{"formula": "one CH4 molecule on suspended monolayer hexagonal BN with a 13-atom hole of the three rings around one B whose 9 rim atoms are each passivated by one H", "xc": "rev-vdW-DF2 on r²SCAN+rVV10 geometries", "remark": "r2SCAN+rVV10 missed its lab check on the few such cases measured; partly strain, at r2SCAN+rVV10's lattice constant", "barrier to pass through the sheet from its deepest physisorption well [eV]": 0.059}